{"compound": "trigonal NiFe₂", "space_group": "No. 164", "system": "(112̄0) biaxial strain, ε = -3%", "method": "DFT-r2SCAN", "total magnetic moment per atom [μB/atom]": 2.01}
{"compound": "tetragonal CO₂", "space_group": "No. 136", "system": "relaxed from P41212", "method": "MACE-MPA-0 (machine-learned potential)", "remark": "doubtful: it includes the strain energy of another functional's geometry", "relative energy vs. the R3̄c polymorph [meV/atom]": 6.80}
{"compound": "tetragonal AlZnCo₂Rh₂Ti₂", "space_group": "No. 99", "method": "MACE-MPA-0 (machine-learned potential)", "atomic volume [Å³ per atom]": 13.3}
{"compound": "Fe3Zn", "space_group": "R-3m", "method": "DFT-PBEsol", "mass per unit volume [g/cm³]": 8.881, "⟨d_NN⟩ [Å]": 2.426, "a-axis lattice constant [Å]": 2.479, "unit-cell edge length c [Å]": 24.55, "average Fe-site bond length (12 nearest neighbors) [Å]": 2.473}
{"compound": "tetragonal Mo₃Si₂", "space_group": "No. 127", "method": "DFT-r2SCAN", "atomic volume [Å³ per atom]": 14.2}
{"compound": "hexagonal Ru₂B₃", "space_group": "No. 194", "method": "PET-OMat-S (machine-learned potential)", "ΔH_f [eV atom⁻¹]": -0.30}
{"compound": "cubic Zn₆NAsBi₂", "space_group": "No. 225", "method": "DFT-HSE06", "calculated band gap [eV]": 0.00}
{"compound": "trigonal Zn₂Au₇", "space_group": "No. 162", "system": "lattice parameters set to Au₇Ni₂ values", "method": "DFT-r2SCAN", "⟨d_NN⟩ [Å]": 2.738, "average Zn-site bond length (12 nearest neighbors) [Å]": 2.799}
{"compound": "hexagonal NpP", "space_group": "No. 194", "method": "PET-OMat-S (machine-learned potential)", "remark": "doubtful: it relaxed to a cell whose proportions differ from the given one's by over 8%", "wavenumber of the lowest-lying optical phonon at the Brillouin zone centre (negative if imaginary) [1/cm]": 71.34}
{"compound": "monoclinic Ga₄Au₂Sc₃", "space_group": "No. 12", "method": "SevenNet-0 (machine-learned potential)", "remark": "without LO-TO splitting", "highest-frequency Γ mode without LO–TO splitting [1/cm]": 215}
{"compound": "orthorhombic AlCoRuTa", "space_group": "No. 47", "method": "PBEsol+SOC", "density of electronic states g(E) within roughly 0.2 eV on either side of the Fermi level [states/eV per atom]": 0.644, "largest local spin magnetic moment μ_spin [Bohr magnetons]": 0.556, "maximum absolute m_orb over all atomic sites [Bohr magnetons]": 0.029}
{"compound": "monoclinic C₈H₈Br₄", "space_group": "No. 14", "system": "under an applied pressure of 0.5 GPa", "method": "DD-PBE0", "calculated minimum direct band gap [eV]": 5.689}
{"compound": "orthorhombic MnLa₂KO₅", "space_group": "No. 71", "system": "parallel spin configuration", "method": "DFT-r2SCAN", "density of electronic states g(E) within roughly 0.4 eV on either side of the Fermi level [states/eV per atom]": 0.179, "spin polarisation of the electronic states near the Fermi level [%]": 100, "largest local spin magnetic moment μ_spin [Bohr magnetons]": 3.368}
{"compound": "triclinic C₈H₁₀FNO", "space_group": "No. 2", "method": "rVV10", "ΔH_f [eV atom⁻¹]": -0.38}
{"compound": "Fe3PtPd2Ni2", "space_group": "Amm2", "method": "EAM (force field)", "atomic volume [Å³ per atom]": 12.6}
{"compound": "trigonal CuNiCo", "space_group": "No. 156", "system": "under an applied pressure of 4 GPa", "method": "EAM (force field)", "atomic volume [Å³ per atom]": 11.0}